{"formula": "ThOF2", "sg": "P63/mmc", "case": "ion: F, by: vacancy, directions: 3", "xc": "r²SCAN (on a learned potential's structures, which DFT didn't relax again where its forces were small, with any size correction from that potential's own relaxations)", "3D F vacancy migration barrier [eV]": 0.74}